Computed values

Within r²SCAN, F trapped at a vacancy of C in Ti2AlC [P63/mmc] (F next to 6 Ti, including the vacancy's formation, F taken from HF with release of H2, removed C referred to the pure element) (remark: not checked against measurements) is found to have an energy of solution ΔE_sol (ZPE not included) of 1.56 eV and a solution energy E_sol including zero-point energy of 1.51 eV. The bound C–vacancy pair, with the vacancy on the N site, in Nb₂N [P3̄1m] (ground-state N site, CN of C = 6 Nb, including the cost of creating the vacancy, C delivered from CH₄ with H₂ evolved, N to its elemental state) was studied in PBEsol on rescaled r²SCAN geometries (remark: not checked against measurements), where its energy of solution ΔE_sol (ZPE not included) equals 2.62 eV and its solution energy with zero-point vibrational energy (ZPVE) evaluated at the r2SCAN level equals 2.09 eV. Indium at the platinum position in PtAl₂ [Fm3̄m] (rich limits from the elemental reference phases or the onset of spontaneous vacancy formation, neglecting secondary compound phases) was studied in RPBE on r²SCAN geometries (remark: not checked against measurements), where its dissolution energy of In from bulk In (Pt-rich) equals 3.20 eV and its dissolution energy of In from bulk In (Al-rich) equals 0.56 eV. Within RPBE on r²SCAN geometries, Ni on B's site in NbB2 [P6/mmm] (remark: not checked against measurements) is found to have a Ni impurity formation energy, referenced to bulk Ni and bulk B of 0.09 eV. Interstitial C in CoTi [Pm-3m] (most stable site, C next to 2 Co and 4 Ti, C taken from CH4 with release of H2) was studied in RPBE on rescaled r²SCAN geometries (remark: not checked against measurements; run without spin, though r2SCAN and PBEsol would make the crystal ferromagnetic), where its energy of solution ΔE_sol (ZPE not included) equals 0.60 eV and its solution energy with zero-point vibrational energy (ZPVE) evaluated at the r2SCAN level equals 0.07 eV. Interstitial F in Ta2C [P-3m1] (most stable site, F next to 4 Ta, F taken from F2 gas) was studied in r²SCAN+rVV10 on rescaled r²SCAN geometries (remark: not checked against measurements), where its energy of solution ΔE_sol (ZPE not included) equals -1.06 eV and its solution energy with zero-point vibrational energy (ZPVE) evaluated at the r2SCAN level equals -0.99 eV. Within RPBE on r²SCAN geometries, niobium at the nickel position in Ni₂Al₃ [P3̄m1] (rich limits from the elemental reference phases or the onset of spontaneous vacancy formation, neglecting secondary compound phases) (remark: not checked against measurements; may not be converged with the cell's size) is found to have a dissolution energy of Nb from bulk Nb (Ni-rich) of 3.51 eV and a dissolution energy of Nb from bulk Nb (Al-rich) of 2.03 eV. Within r²SCAN, cadmium at the nitrogen position in Ti₂N [P4₂/mnm] (rich limits from the elemental reference phases or the onset of spontaneous vacancy formation, neglecting secondary compound phases) (remark: not checked against measurements) is found to have a dissolution energy of Cd from bulk Cd (Ti-rich) of 5.45 eV and a dissolution energy of Cd from bulk Cd (N-rich) of 9.85 eV.